[transition-state theory on HSE06-D3(BJ)//r2SCAN+rVV10] OH-terminated amorphous SiO2 (4.1 OH nm⁻²), reaction O-[C8H11O2Si]* + Ru(EtCp)2 → O-Ru(EtCp)* + [C8H11O2Si]EtCp (Ru(EtCp)2 = bis(ethylcyclopentadienyl)ruthenium) at a full inhibitor layer of trimethoxy(phenyl)silane (bound by SiPh(OMe)3 + H* → SiC8H11O2* + CH4O; 2.1 per nm²), less one molecule per cell,, surface cell area 1.45 nm², p = 10 Pa (remark: not checked against measurements; a higher saddle may lie on the way; from a constrained structure, not a true saddle; one patch of a glass that a learned potential made; the reference layer relaxed to a lower form; the slab has a lower form; with estimated vibrations): log10 of net reaction events per site per second at 150 °C, disregarding competing reactions = -49.7, log10 of net reaction events per site per second at 250 °C, disregarding competing reactions = -40.5, log10 of net reaction events per site per second at 350 °C, disregarding competing reactions = -34.2